According to PBE, RbGa₃C₅ [Amm2, orthorhombic] has a density of states within about 0.2 eV of the Fermi energy of 0.323 states/eV per atom.

At the PBE level, Sc2V2GeSi [P4mm] (+2% uniaxial strain along [100], other dimensions held) shows a density of states within about 0.2 eV of the Fermi energy of 0.912 states/eV per atom, a spin polarisation near the Fermi level of 8.12 %, a largest local spin magnetic moment μ_spin of 0.162 μB, an energy relative to the unstrained structure of 2.926 meV/atom and a uniaxial stress (tension positive) of 2.640 GPa.

According to PBE, Ca₂MgPdHg [Imm2, orthorhombic] has a density of states within about 0.2 eV of the Fermi energy of 0.574 states/eV per atom.

According to r²SCAN, Ag3Cu4Al3 [P3m1] (+4.5% biaxial strain in the (0001) plane, other dimensions held) has a density of states within about 0.2 eV of the Fermi energy of 0.249 states/eV per atom and a ⟨σ_∥⟩ (tension positive) of 8.920 GPa.

According to GFN1-xTB (tight binding), a sheet of Nb2MoWS8 has a density of states within about 0.2 eV of the Fermi energy of 0.740 states/eV per atom.

At the r²SCAN level, WC-type niobium nitride [P6̄m2, hexagonal] shows a density of states within about 0.2 eV of the Fermi energy of 0.091 states/eV per atom.

At the revPBE level, a 2D sheet of MoTiSe₄ (at the lattice parameters of HfTiSe₄) shows a density of states within about 0.2 eV of the Fermi energy of 0.624 states/eV per atom, a spin polarisation near the Fermi level of 3.97 % and a largest local spin magnetic moment μ_spin of 0.950 μB.

At the PBE level, HfTiTaN₃ [P3m1, trigonal] shows a density of states within about 0.2 eV of the Fermi energy of 0.391 states/eV per atom.

According to PBE, Fe₃Co₂Ni [Cmmm, orthorhombic] ((001) in-plane biaxial strain of +1%) has a density of states within about 0.2 eV of the Fermi energy of 1.055 states/eV per atom, a spin polarisation near the Fermi level of -73.98 %, a largest local spin magnetic moment μ_spin of 2.759 μB, an energy relative to the unstrained structure of 0.593 meV/atom and a ⟨σ_∥⟩ (tension positive) of 0.430 GPa.

According to PBEsol, Ru₂CoNiAl₄ [R3̄m, rhombohedral] (uniaxially strained by +1.2% along [0001]) has a density of states within about 0.2 eV of the Fermi energy of 0.221 states/eV per atom.

At the PBE+U level, Sr₂BiVO₆ [P4/mmm, tetragonal] (remark: not the ground state) shows a density of states within about 0.2 eV of the Fermi energy of 0.051 states/eV per atom, a spin polarisation near the Fermi level of 2.65 % and a largest local spin magnetic moment μ_spin of 0.994 μB.

At the LDA level, Mn₆IrNiN₂ [P4/mmm, tetragonal] shows a density of states within about 0.2 eV of the Fermi energy of 1.152 states/eV per atom, a G_H of 187.2 GPa, a Hill Young's modulus E_H of 474.1 GPa, a single-crystal elastic constant C11 of 688.3 GPa, a single-crystal elastic constant C12 of 171.1 GPa and a single-crystal elastic constant C13 of 162.4 GPa.

At the PBEsol level, a 2D sheet of MnCuSSe (remark: not the ground state) shows a density of states within about 0.2 eV of the Fermi energy of 0.565 states/eV per atom, a spin polarisation near the Fermi level of 95.15 % and a largest local spin magnetic moment μ_spin of 3.351 μB.

According to PBE, CuBSi [P6₃/mmc, hexagonal] (at the lattice parameters of AuBSi) has a density of states within about 0.2 eV of the Fermi energy of 0.169 states/eV per atom.

At the LDA level, gallium phosphide [P6₃/mmc, hexagonal] (external pressure of 3 GPa) shows a density of states within about 0.2 eV of the Fermi energy of 0.164 states/eV per atom and an average v_F of 4.320 10⁵ m/s.

At the r²SCAN level, HfWN₂ [P6̄m2, hexagonal] shows a density of states within about 0.2 eV of the Fermi energy of 0.307 states/eV per atom.